Simulation summary

We ran r²SCAN on gadolinium-doped wurtzite GaN (8.33% of cation sites) ((0001) film at +2% biaxial strain, one quasi-random Ga44Gd4N48 cell, single domain) (remark: the same calculation in r2SCAN+rVV10 missed its lab check) and found that its piezoelectric constant d33,f of a clamped film (along its normal) is 4.19 pm/V. We ran GGA-PBEsol on ZrO₂ (polar orthorhombic Pca2₁) doped with In on 6.25% of the cation sublattice and charge-balanced by vacancies on 1.56% of O sites ((111) film at 0% biaxial strain, one quasi-random Zr30In2O63 cell, single domain, axis 1 the long one and 3 along the polarization as counted from fluorite) (remark: not checked against measurements) and found that its piezoelectric constant d33,f of a clamped film (along its normal) is -1.92 pm/V. When polar orthorhombic (Pca21) HfO₂ ((011) film at -2% biaxial strain, single domain, axis 1 the long one and 3 along the polarization as counted from fluorite) is calculated with r²SCAN (remark: not checked against measurements), the piezoelectric constant d33,f of a clamped film (along its normal) is -0.39 pm/V. We ran DFT-LDA on HfO₂ (polar orthorhombic Pca2₁) doped with Ba on 3.12% of the cation sublattice and charge-balanced by vacancies on 1.56% of O sites ((001) film at -2% biaxial strain, one quasi-random Hf31BaO63 cell, single domain, axis 1 the long one and 3 along the polarization as counted from fluorite) (remark: not checked against measurements) and found that its piezoelectric constant d33,f of a clamped film (along its normal) is -2.62 pm/V. When polar orthorhombic (Pca21) Hf0.5Zr0.5O2 with La on 6.25% of the cation sites and P on 6.25% of the cation sites (stress-free, one quasi-random Hf14Zr14La2P2O64 cell, single domain, axis 1 the long one and 3 along the polarization as counted from fluorite) is calculated with r²SCAN (remark: not checked against measurements; the polar phase is strongly distorted; a more distorted form of the stress-free polar phase is lower; functionals disagree widely), the piezoelectric constant d33,f of a clamped film (along c) is -1.44 pm/V. When Hf₀.₅Zr₀.₅O₂ (polar orthorhombic Pca2₁) doped with Al on 6.25% of the cation sublattice and charge-balanced by vacancies on 1.56% of O sites ((111) film at -1% biaxial strain, one quasi-random Hf15Zr15Al2O63 cell, single domain, axis 1 the long one and 3 along the polarization as counted from fluorite) is calculated with r²SCAN (remark: not checked against measurements), the piezoelectric constant d33,f of a clamped film (along its normal) is -6.96 pm/V. We ran r2SCAN+rVV10 on scandium-doped wurtzite GaN (16.7% of cation sites) ((0001) film at +3% biaxial strain, one quasi-random Ga40Sc8N48 cell, single domain) (remark: this method missed its lab check) and found that its piezoelectric constant d33,f of a clamped film (along its normal) is 7.70 pm/V. We ran r²SCAN on wurtzite AlN with Zn on 16.7% of the cation sites and Ti on 16.7% of the cation sites ((0001) film at -2% biaxial strain, one quasi-random Al32Zn8Ti8N48 cell, single domain) (remark: the same calculation in r2SCAN+rVV10 missed its lab check) and found that its piezoelectric constant d33,f of a clamped film (along its normal) is 2.93 pm/V. When polar orthorhombic (Pca21) Hf₀.₅Zr₀.₅O₂ with Ga on 12.5% of the cation sites and Ta on 12.5% of the cation sites (stress-free, one quasi-random Hf12Zr12Ga4Ta4O64 cell, single domain, axis 1 the long one and 3 along the polarization as counted from fluorite) is calculated with HSE (remark: not checked against measurements; the polar phase is strongly distorted; functionals disagree widely), the piezoelectric constant d33,f of a clamped film (along c) is -8.62 pm/V. When HfO₂:(Al,F) in the polar Pca2₁ phase, 12.5% cation-site Al and 6.25% anion-site F (stress-free, one quasi-random Hf28Al4O60F4 cell, single domain, axis 1 the long one and 3 along the polarization as counted from fluorite) is calculated with GGA-PBEsol (remark: not checked against measurements; a more distorted form of the stress-free polar phase is lower), the piezoelectric constant d33,f of a clamped film (along c) is -4.13 pm/V. We ran r2SCAN+rVV10 on HfO₂ (polar orthorhombic Pca2₁) doped with Gd on 12.5% of the cation sublattice and charge-balanced by vacancies on 3.12% of O sites ((111) film at -2% biaxial strain, one quasi-random Hf28Gd4O62 cell, single domain, axis 1 the long one and 3 along the polarization as counted from fluorite) (remark: not checked against measurements) and found that its piezoelectric constant d33,f of a clamped film (along its normal) is -2.40 pm/V. When polar orthorhombic (Pca21) ZrO2 with Ca on 3.12% of the cation sites and compensating vacancies on 1.56% of the O sites ((001) film at +3% biaxial strain, one quasi-random Zr31CaO63 cell, single domain, axis 1 the long one and 3 along the polarization as counted from fluorite) is calculated with DFT-LDA (remark: not checked against measurements), the piezoelectric constant d33,f of a clamped film (along its normal) is -7.76 pm/V. We ran GGA-PBEsol on Mg-Zr co-doped wurtzite AlN with 8.33% Mg and 8.33% Zr on the cation sites ((0001) film at -2% biaxial strain, one quasi-random Al40Mg4Zr4N48 cell, single domain) (remark: the same calculation in r2SCAN+rVV10 missed its lab check) and found that its piezoelectric constant d33,f of a clamped film (along its normal) is 4.71 pm/V. We ran r²SCAN on polar orthorhombic (Pca21) ZrO2 with Ga on 6.25% of the cation sites and compensating vacancies on 1.56% of the O sites ((001) film at +2% biaxial strain, one quasi-random Zr30Ga2O63 cell, single domain, axis 1 the long one and 3 along the polarization as counted from fluorite) (remark: not checked against measurements; the polar phase is strongly distorted) and found that its piezoelectric constant d33,f of a clamped film (along its normal) is -5.19 pm/V. We ran GGA-PBEsol on scandium-doped wurtzite GaN (25% of cation sites) ((0001) film at -2% biaxial strain, one quasi-random Ga36Sc12N48 cell, single domain) (remark: the same calculation in r2SCAN+rVV10 missed its lab check) and found that its piezoelectric constant d33,f of a clamped film (along its normal) is 3.07 pm/V. When scandium-doped wurtzite AlN (16.7% of cation sites) ((0001) film at 0% biaxial strain, one quasi-random Al40Sc8N48 cell, single domain) is calculated with r2SCAN+rVV10 (remark: not checked against measurements), the piezoelectric constant d33,f of a clamped film (along its normal) is 6.97 pm/V.